r²SCAN predicts that Al3 La1 in P6$_{3}$/mmc has an electronic DOS at the Fermi energy of 0.47 per eV per atom.
r²SCAN gives Al3 Ba2 Ga4 In1 in P$\bar{4}$m2 a calculated bandgap energy of 0.00 eV.
r²SCAN gives Ag2 Al1 Zn1 in Pmm2 a shortest Ag–Zn bond length of 2.72 angstrom and a shortest Ag–Al bond length of 2.73 angstrom.
r²SCAN predicts that Ag5BiS6 in C2/m has a zz component of the Bi electric-field-gradient tensor in its principal axis system of -11.8 ×10²¹ V/m², a quadrupole asymmetry parameter for bismuth of 0.30, a magnitude of C$_{Q}$(Bi) of 120 MHz and a highest Bi NQR frequency of 19.8 MHz.
r²SCAN predicts that CuCoIrS4 in Imma has a shortest Cu–S bond length of 2.26 angstrom, a shortest Co–S bond length of 2.27 angstrom and a shortest Ir–S bond length of 2.35 angstrom.
r²SCAN predicts that Bi4 Ni1 Pd2 in C2/m has a number of electrons in occupied 3d states per Ni atom of 8.9, an E$_{F}$-referenced center of mass of the occupied Ni 3d partial DOS of -1.86 eV, a number of electrons in occupied 4d states per Pd atom of 9.3, an E$_{F}$-referenced center of mass of the occupied Pd 4d partial DOS of -3.33 eV, a number of electrons in occupied 6s states per Bi atom of 1.8 and an E$_{F}$-referenced center of mass of the occupied Bi 6s partial DOS of -11.09 eV.
r²SCAN shifted to the HSE06 gap + spin-orbit coupling gives Rb2Sc2HfTe6 in C2/m a refractive index at 589 nm normal to the ab plane of 2.86, a real part of the refractive index for E ∥ b at 589 nm of 3.81 and a refractive index along the a axis at 589 nm of 3.87.
r²SCAN gives Cs2 H6 Na1 Sc1 in Fm$\bar{3}$m a Bader volume averaged over Cs sites of 36.0 Å3, a Bader volume averaged over Na sites of 10.8 Å3, a Bader volume averaged over Sc sites of 11.0 Å3 and a Bader volume averaged over H sites of 14.8 Å3.
r²SCAN predicts that C2 Nb4 S1 Zn1 in P$\bar{6}$m2 has an Im ε$_{inter}$ at ħω = 0.5 eV of 48, an Im ε$_{inter}$ at ħω = 0.75 eV of 42, an Im ε$_{inter}$ at ħω = 1 eV of 43, an Im ε$_{inter}$ at ħω = 1.25 eV of 37, an Im ε$_{inter}$ at ħω = 1.5 eV of 34 and an Im ε$_{inter}$ at ħω = 2 eV of 15.
r²SCAN gives Au2 Ga3 In1 in P$\bar{1}$ an electronic DOS at the Fermi energy of 0.32 per eV per atom.
r²SCAN gives Al2 Ir1 Mn2 Rh1 Ti2 in P$\bar{4}$m2 a Ti 3d PDOS at E$_{F}$ (states/eV/Ti atom) of 0.25, a Mn 3d PDOS at E$_{F}$ (states/eV/Mn atom) of 0.53, a Rh 4d PDOS at E$_{F}$ (states/eV/Rh atom) of 0.13, an Ir 5d PDOS at E$_{F}$ (states/eV/Ir atom) of 0.12 and an Al 3p PDOS at E$_{F}$ (states/eV/Al atom) of 0.049.
r²SCAN gives Ca2 Ga3 In1 Zn4 in P$\bar{4}$m2 a number of electrons in occupied 3d states per Zn atom of 10, an E$_{F}$-referenced center of mass of the occupied Zn 3d partial DOS of -7.53 eV, a number of electrons in occupied 5s states per In atom of 1.3, an E$_{F}$-referenced center of mass of the occupied In 5s partial DOS of -5.81 eV, a number of electrons in occupied 5p states per In atom of 2.8 and an E$_{F}$-referenced center of mass of the occupied In 5p partial DOS of -3.21 eV.